First-principles data

Q: What does r2SCAN give for Ce3Si2S8Br in C2/c?
A: The density is 4.01 g/cc.
In the lab, it shows a density of 4.087 g/cm³ (monoclinic, single crystal, X-ray density).

Task: estimate the r2SCAN+rVV10 result for N₂H₈SnF₆ in P3̄m1 (remark: elastically unstable).
Answer: density 3.09 g/cc

Q: What does r2SCAN give for Zr₂Sc₂O₇ in C2/m?
A: The density is 3.96 g/cc.

Q: What does r2SCAN give for Cu₅U in F4̄3m?
A: The density is 10.7 g/cc.
Experiment gives it a density of 10.6 g/cm³.

Task: estimate the r2SCAN result for Sn₂PdRhLa in P2₁/m.
Answer: density 8.70 g/cc

Q: What does r2SCAN+rVV10 give for BaAg2GeSeS3 in Cm?
A: The density is 5.20 g/cc.

Task: estimate the r2SCAN result for La2Pt4SnGe3 in P-4m2.
Answer: density 11.4 g/cc

Task: estimate the r2SCAN result for SnPd₂SrSb in P4/nmm.
Answer: density 7.77 g/cc

Q: What does r2SCAN+rVV10 give for VCr₃InTe₈ in R3m?
A: The density is 6.12 g/cc.

Task: estimate the r2SCAN+U result for CaCo3Rh4O12 in Im-3.
Answer: density 6.71 g/cc

Q: What does r2SCAN give for IrMgLa₂O₆ in R3̄?
A: The density is 7.95 g/cc.

Task: estimate the r2SCAN result for Mg2HfZn6 in Immm (remark: elastically unstable).
Answer: density 6.96 g/cc

Task: estimate the r2SCAN result for tetragonal lanthanum orthoniobate (remark: elastically unstable).
Answer: density 5.78 g/cc
Measurements on LaNbO4 (monoclinic, C2/c) find a density of 5.906 g/cm³ (powder, X-ray density, XRD unit cell).

Q: What does r2SCAN give for Sn₆Pd₄Ca in I4̄2m (remark: elastically unstable)?
A: The density is 7.86 g/cc.

Q: What does r2SCAN+U give for Mo₂TaO₈ in Cm?
A: The density is 4.71 g/cc.

Q: What does r2SCAN give for AlCo₃ in Pmmn?
A: The density is 7.49 g/cc.